{"compound": "Y2ScMg3", "space_group": "P4/mmm, No. 123", "method": "r²SCAN", "site moments (Y) [μB]": -0.04, "site moments (Sc) [μB]": 0.21}